DFT results

At the DFT-LDA level, RbKNaAs in P63mc shows a bulk modulus of 20 GPa.
At the DFT (PBEsol) level, monoclinic Na2Li3InO4 in C2 shows a bulk modulus of 63 GPa.
At the DFT (PBEsol) level, monoclinic In3AlGa2P6 in C2/m shows a bulk modulus of 92 GPa.
According to PET-MAD-S 1.6 (machine-learned potential), tetragonal W8Pd in I4/mmm has a bulk modulus of 250 GPa.
At the PET-OMat-S (machine-learned potential) level, monoclinic ordered Mg0.75Zn0.25Se0.75Te0.25 in Pm shows a bulk modulus of 44 GPa.
At the PET-MAD-S 1.6+D3(BJ) (machine-learned potential) level, rhombohedral Mg2PH in R-3m shows a bulk modulus of 49 GPa.
At the HSE06 hybrid DFT level, ZrTi2Ru3 in P4/mmm shows a bulk modulus of 226 GPa.
At the PET-OMat-S (machine-learned potential) level, tetragonal MgAl2GeN4 in I-42m shows a bulk modulus of 170 GPa.